Computed values

## Sr3AsP in P2_1/c
r²SCAN+rVV10 results
electron DOS mass m_de: 0.25 m_e
N_c at 300 K: 3e+18 cm⁻³
energy separation between the two lowest conduction bands: 0.33 eV
effective mass (holes): 2.0 m_e
hole density-of-states effective mass: 3.8 m_e
N_v at 300 K: 1.9e+20 cm⁻³

## C8H8Br4 in P2_1/c
r²SCAN+rVV10 results
electron DOS mass m_de: 8.2 m_e
N_c at 300 K: 5.9e+20 cm⁻³
energy separation between the two lowest conduction bands: 0.00 eV
effective mass (holes): 1.7 m_e
hole density-of-states effective mass: 1.8 m_e
N_v at 300 K: 6.3e+19 cm⁻³

## RbSr3Br7 in C2/m
r²SCAN+rVV10 results
electron DOS mass m_de: 0.37 m_e
N_c at 300 K: 5.6e+18 cm⁻³
energy separation between the two lowest conduction bands: 0.94 eV
effective mass (holes): 2.9 m_e
hole density-of-states effective mass: 4.8 m_e
N_v at 300 K: 2.6e+20 cm⁻³

## NaLiTi3O7 in Fmmm
r²SCAN results
electron DOS mass m_de: 2.3 m_e
N_c at 300 K: 8.8e+19 cm⁻³
energy separation between the two lowest conduction bands: 0.27 eV
effective mass (holes): 1.6 m_e
hole density-of-states effective mass: 2.4 m_e
N_v at 300 K: 9.3e+19 cm⁻³

## C7H5N3O2 in P-1
r²SCAN+rVV10 results
electron DOS mass m_de: 2.5 m_e
N_c at 300 K: 9.8e+19 cm⁻³
energy separation between the two lowest conduction bands: 0.06 eV
effective mass (holes): 3.7 m_e
hole density-of-states effective mass: 4.4 m_e
N_v at 300 K: 2.3e+20 cm⁻³

## C17H10F4N2 in P-1
r²SCAN+rVV10 results
electron DOS mass m_de: 6.9 m_e
N_c at 300 K: 4.6e+20 cm⁻³
energy separation between the two lowest conduction bands: 0.05 eV
effective mass (holes): 17 m_e
hole density-of-states effective mass: 11 m_e
N_v at 300 K: 8.6e+20 cm⁻³

## Fr2PdCl5 in P4/mmm
r²SCAN+rVV10 results
electron DOS mass m_de: 2.7 m_e
N_c at 300 K: 1.1e+20 cm⁻³
splitting between the lowest CB and the next like-spin CB: 0.25 eV
effective mass (holes): 0.14 m_e
hole density-of-states effective mass: 3.1 m_e
N_v at 300 K: 1.3e+20 cm⁻³

## C14H38N4NiO10 in P-1
r²SCAN+rVV10 results
electron DOS mass m_de: 17 m_e
N_c at 300 K: 1.7e+21 cm⁻³
splitting between the lowest CB and the next like-spin CB: 1.12 eV
energy separation to the opposite-spin conduction band minimum: 0.00 eV
effective mass (holes): 16 m_e
hole density-of-states effective mass: 7.3 m_e

## KLiScBr5 in C2/c
r²SCAN+rVV10 results
electron DOS mass m_de: 4.2 m_e
N_c at 300 K: 2.1e+20 cm⁻³
energy separation between the two lowest conduction bands: 0.06 eV
effective mass (holes): 3.0 m_e
hole density-of-states effective mass: 3.8 m_e
N_v at 300 K: 1.9e+20 cm⁻³

## KAlS4 in P-1
r²SCAN+rVV10 results
electron DOS mass m_de: 3.6 m_e
N_c at 300 K: 1.7e+20 cm⁻³
energy separation between the two lowest conduction bands: 0.47 eV
effective mass (holes): 2.6 m_e
hole density-of-states effective mass: 2.9 m_e
N_v at 300 K: 1.2e+20 cm⁻³

## Ba2NbN3 in C2/c
r²SCAN results
electron DOS mass m_de: 1.4 m_e
N_c at 300 K: 4.1e+19 cm⁻³
energy separation between the two lowest conduction bands: 0.18 eV
effective mass (holes): 3.1 m_e
hole density-of-states effective mass: 3.1 m_e
N_v at 300 K: 1.4e+20 cm⁻³

## ScGaCr2O6 in R3
r²SCAN+U results
electron DOS mass m_de: 3.8 m_e
N_c at 300 K: 1.9e+20 cm⁻³
splitting between the lowest CB and the next like-spin CB: 0.26 eV
energy separation to the opposite-spin conduction band minimum: 0.52 eV
effective mass (holes): 4.5 m_e
hole density-of-states effective mass: 9.7 m_e